When CF3I adsorbed on hydroxylated α-Al2O3(0001), with 15.3 bridging OH per nm² (coverage 0.73 per nm², intact) is calculated with r²SCAN+rVV10, the shortest I_ads–O_surf bond distance is 2.70 Å, the largest change in I-C bond length on adsorption is 0.019 Å and the largest change in C-F bond length on adsorption is 0.008 Å.
When surface decomposition of AlHCl2* to AlCl2* + H* on the Al termination of RuAl(100) is calculated with RPBE//rev-vdW-DF2 (remark: this method puts whole depositions too far uphill), the surface reaction energy ΔE, each adsorbate in its own cell is 0.79 eV.
We ran ωB97X-D3(BJ) on gaseous MoOF3⁻ (triplet, anion of: trifluorooxomolybdenum) and found that its vibrational zero-point energy is 0.224 eV, its lowest vibrational frequency in the harmonic approximation is 79 cm^-1 and its ω$_{max}$ (harmonic) is 1002 cm^-1.
We ran LAK on r²SCAN geometries on an O atom (bonded to 3 Ga; 3.09 Å from the defect) at an O vacancy holding one H (charge -1; as H on metal; the missing O was bonded to 2 In, 1 Ga and 1 Zn; nearest metals In at 1.3 Å, In at 2.1 Å, Ga at 2.3 Å, Zn at 2.7 Å and Ga at 3.4 Å) in amorphous InGaZnO4 (cooled at 3 K/ps) (remark: such values missed their lab check; a learned potential made the glass; metals trap two of the electrons, and in HSE06 such forms are almost never as stable as charge +1) and found that its ¹⁷O quadrupole coupling C_Q (eQV_zz/h) is 3.46 MHz.
We ran ωB97M-V//ωB97X-D3(BJ) on the unimolecular decomposition Pt(CO)$_2$(PH$_3$)⁻ → CO + Pt(CO)(PH$_3$)⁻ in vacuum (remark: not checked against measurements) and found that its dissociation energy at 0 K is 1.51 eV.
When a Si atom (in a molecule with no bond to the surface; bonded to 3 O and C) of intact adsorbed SiPh(OMe)3 on OH-terminated α-cristobalite SiO$_2$(101) bearing 4.9 single Si–OH groups per square nanometer (at a coverage of 0.61/nm²) is calculated with HSE06 ΔSCF on r²SCAN+rVV10 geometries (remark: not checked against measurements), the core-level Si 2p3/2 binding-energy shift (relative to Si bonded to 3 O and C in gaseous SiPh(OMe)3) is 0.92 eV.
We ran one-shot HSE06 on r²SCAN+rVV10 orbitals and geometries on an unsupported 5-cation-layer (111) slab cleaved from ferroelectric o-HfO$_2$ (Pca21) (polar along c, each face carrying 2 NH in place of 2 O per 45 Å²) (remark: not checked against measurements; sensitive to the arrangement of H; the k-mesh can miss a band edge) and found that its ionization energy at the positive polar face is 5.39 eV, its ionization energy of the negative polar surface is 6.88 eV, its E$_{ea}$ (positively polarised face) is 1.03 eV, its electron affinity (EA) on the face with negative polarisation charge is 2.52 eV and its calculated bandgap energy (counting any surface states) is 4.36 eV.
When the gas-phase dissociation InMe(CF3) → InMe + CF3 is calculated with ωB97M-V//ωB97X-D3(BJ) (remark: not checked against measurements), the 0 K bond dissociation energy is 1.26 eV.